Calculated properties

hydroxylated monoclinic HfO2(-111) slab carrying 2.3 bridging and 2.3 terminal OH groups per square nanometer, band of the bend of OH bonded to two Hf (the higher in wavenumber of 2 such; one mode per cell) at the reacting site before the step O-H* + InMe3 → O-InMe2* + CH4, 1.3 nm² supercell / rev-vdW-DF2 (remark: not checked against measurements) / infrared intensity (per cell, field normal to the surface) 0.2 km/mol
α-cristobalite SiO2(101) slab bearing 4.9 single silanols (≡Si-OH) per square nanometer of surface, band of the Si-O stretch of OH bonded to Hf and Si (one mode per cell) at the reacting site after the step O-HfCl(OH)2* + H2O → O-Hf(OH)3* + HCl (earlier: HfCl4 binds at O-H and loses Cl as HCl, then H2O replaces the grafted group's Cl with OH, releasing HCl (twice)), 1.6 nm² supercell / PBEsol (remark: not checked against measurements; the product may have lower forms; rough, from few k-points) / infrared intensity (per cell, summed over both in-plane directions) 140 km/mol
otherwise H-covered Si(110), band of the Si-H stretch of SiH bonded to three Si (mixed with the antisymmetric Ge-H stretch of GeH3 bonded to Ge; 2 modes per cell) at the reacting site after the step Ge2H6(g) → GeH3* + GeH3* (at two bonded surface atoms (bare Ge and bare Ge)), 1.3 nm² cell / rev-vdW-DF2 (remark: not checked against measurements; the product may have lower forms) / infrared intensity (per cell, field normal to the surface) 4.7 km/mol
a-InGaZnO4 surface at a coverage of 6.9 OH/nm², band of the Ga-O stretch of OH bonded to Ga (mixed with the bend of OH bonded to two Zn; the lower in wavenumber of 2 such; 2 modes per cell) at the reacting site before the step O-H* + HfCl4 → O-HfCl3* + HCl, 1.2 nm² supercell / r²SCAN+rVV10 (remark: not checked against measurements; one small patch, and a learned potential made the glass) / infrared intensity (per cell, field normal to the surface) 25 km/mol
β-Si3N4(0001) with 6.0 NH2 and 6.0 NH per nm², band of the symmetric N-H stretch of NH2 bonded to Hf (one mode per cell) at the reacting site before the step N-Hf(NH2)(NEtMe)2* + NH3 → N-Hf(NH2)2(NEtMe)* + HNEtMe (earlier: Hf(NEtMe)4 binds at N-H and loses NEtMe as HNEtMe, then NH3 replaces the grafted group's NEtMe with NH2, releasing HNEtMe), 1.5 nm² cell / PBEsol (remark: not checked against measurements) / infrared intensity (per cell, field normal to the surface) 1.7 km/mol